formula  symmetry  system  theory  result
orthorhombic Lu2ZrO5  No. 63  (001) surface, slab thickness = 10.7 Å  r²SCAN+D3(BJ)  EA 1.11 eV
cubic MgNbFeNi  No. 216  -  r2SCAN  density of states within about 0.4 eV of the Fermi energy 0.783 states/eV per atom